DFT results

Within DFT (r2SCAN), ZrV6Ga6 (space group Immm) is found to have a saturation magnetisation μ_0M_s of 0.046 T and a degree of spin polarisation at the Fermi energy of -13 %. MoO(PO$_4$) (space group No. 62) was studied in r2SCAN+U, where its valence-band separation E$_{v1}$ − E$_{v2}$ within the VBM spin channel equals 0.00 eV. Within r2SCAN+rVV10, C$_{10}$H$_{11}$Cl$_4$CuN$_3$ (space group No. 2) is found to have a H 1s orbital occupancy per atom of 0.6, a centroid of the occupied H 1s PDOS (E$_{VBM}$ = 0) of -6.47 eV, a Cl 3p orbital occupancy per atom of 5.6 and a centroid of the occupied Cl 3p PDOS (E$_{VBM}$ = 0) of -1.66 eV. Within DFT (r2SCAN), Zr3TiC2Se2 (space group P3m1) is found to have a formation energy from the elements of -1.3 eV/atom. NaTlCl$_2$ (space group No. 166) was studied in r2SCAN+rVV10 shifted to the HSE06 gap, where its RI (long-wavelength limit) equals 1.90, its ion-clamped dielectric constant equals 3.61, its n(589 nm) equals 1.95, its optical birefringence (λ → ∞) equals 0.053, its Δn(589 nm) equals 0.058 and its constringence equals 23. Au$_8$Zn$_5$Ga (space group No. 82) was studied in DFT (r2SCAN), where its nearest-neighbour bond length d(Au–Ga) equals 2.62 Å and its nearest-neighbour bond length d(Au–Zn) equals 2.62 Å. Within DFT (r2SCAN), Sr$_2$ScHO$_3$ (space group No. 129) is found to have an in-plane (ab) electron effective mass of 1.9 mₑ. Within r2SCAN+U, MgFe$_{11}$O$_{18}$ (space group No. 1) is found to have an average QTAIM atomic volume of Mg of 4.6 Å³, an average QTAIM atomic volume of Fe of 7.6 Å³ and an average QTAIM atomic volume of O of 11.9 Å³. Within DFT (r2SCAN), KEu(SO$_4$)$_2$ (space group No. 164) is found to have a net spin moment of 0.5 μB per atom. Within DFT (r2SCAN), LaAgSn (space group No. 194) is found to have an ε″ (interband, 0.5 eV) of 7.2, an ε″ (interband, 0.75 eV) of 9.7, an ε″ (interband, 1 eV) of 34, an ε″ (interband, 1.25 eV) of 34, an ε″ (interband, 1.5 eV) of 27 and an ε″ (interband, 2 eV) of 14. Rb3HoAc2Te6 (space group C2/m) was studied in r2SCAN+rVV10, where its average electron effective mass equals 0.52 mₑ. C13H12ClNO2 (space group P-1) was studied in r2SCAN+rVV10, where its nearest-neighbour bond length d(C–H) equals 1.08 Å, its nearest-neighbour bond length d(C–O) equals 1.21 Å, its nearest-neighbour bond length d(C–N) equals 1.29 Å, its shortest C–C bond length equals 1.37 Å and its nearest-neighbour bond length d(C–Cl) equals 1.75 Å. NaCrVCl$_6$ (space group No. 163) was studied in r2SCAN+U, where its Curie temperature T$_C$ equals 44 K, its mean-field critical temperature equals 97 K, its Weiss temperature equals 97 K, its magnon energy bandwidth equals 33 meV, its D$_{sw}$ equals 21 meV Å² and its exchange stiffness parameter equals 0.24 pJ/m. Within DFT (r2SCAN), Ba$_3$ScTi$_2$O$_9$ (space group No. 164) is found to have a formation energy from the elements of -3.3 eV/atom. Ba2MgO2Cl2 (space group I4/mmm) was studied in r2SCAN+SOC, where its spin splitting ΔE$_{VB}$ equals 0.00 meV, its valence-band spin-splitting coefficient α equals 0.00 eV Å, its spin-orbit-induced spin splitting in the conduction band equals 0.00 meV and its spin-splitting strength α in the conduction band equals 0.00 eV Å. Within DFT (r2SCAN), Zr$_6$MnSb$_2$ (space group No. 189) is found to have a magnitude of C$_Q$(Sb) of 29.5 MHz and a highest pure quadrupole resonance frequency of antimony of 8.86 MHz. TaFe$_4$Sn (space group No. 216) was studied in DFT (r2SCAN), where its real part of the dielectric constant at a wavelength of 633 nm equals 5.7 and its ε″(633 nm) equals 28. Ru$_2$HfIn (space group No. 225) was studied in DFT (r2SCAN), where its bulk modulus B equals 199 GPa. AsClF₂ (space group No. 40) was studied in r2SCAN+rVV10, where its volume per atom equals 20 Å^3/atom. Within DFT (r2SCAN), UPd2Sn (space group Pnma) is found to have a net spin moment of 0.0 μB per atom. Within DFT (r2SCAN), BaPtAuZn$_2$ (space group No. 107) is found to have a Fermi-level density of states of 0.43 per eV per atom. Ce$_3$NS$_3$ (space group No. 62) was studied in DFT (r2SCAN), where its nearest-neighbour bond length d(Ce–N) equals 2.28 Å and its nearest-neighbour bond length d(Ce–S) equals 2.86 Å. Within DFT (r2SCAN), rock-salt NbC is found to have a λ at the reflectance dip of 450 nm and a reflectivity at the bottom of the spectral dip of 33 %. Within DFT (r2SCAN), Sc$_5$RuRh$_4$ (space group No. 123) is found to have a λ at the reflectance dip of 430 nm and a reflectivity at the bottom of the spectral dip of 33 %. Within r2SCAN+U, Cu3CdFe4O12 (space group Im-3) is found to have a net spin moment of 0.0 μB per atom. Within r2SCAN+U, Na4CoTeO6 (space group P2/c) is found to have a saturation magnetisation μ_0M_s of 0.25 T. K$_2$MoBr$_5$Cl (space group No. 5) was studied in r2SCAN+U+rVV10, where its net spin moment equals 0.0 μB per atom. Within DFT (r2SCAN), TlPrMo$_2$O$_8$ (space group No. 60) is found to have an energy separation between the two highest valence bands of 0.00 eV. TaCo$_3$Zn$_2$ (space group No. 65) was studied in DFT (r2SCAN), where its net spin moment equals 0.0 μB per atom. Within DFT (r2SCAN), Hf3Ru3GeSi2 (space group P-62m) is found to have an average QTAIM atomic volume of Hf of 13.0 Å³, an average QTAIM atomic volume of Ru of 18.4 Å³, an average QTAIM atomic volume of Ge of 14.0 Å³ and an average QTAIM atomic volume of Si of 16.9 Å³. Within DFT (r2SCAN), La2(CN2)3 (space group C2/m) is found to have a bulk modulus B of 89 GPa. MgMnSe$_2$ (space group No. 166) was studied in DFT (r2SCAN), where its magnitude of C$_Q$(Mn) equals 0.317 MHz, its highest pure quadrupole resonance frequency of manganese equals 0.094 MHz, its V$_{zz}$ at the Se nucleus equals -0.23 ×10²¹ V/m² and its (V$_{xx}$ − V$_{yy}$)/V$_{zz}$ at the Se site equals 0.63.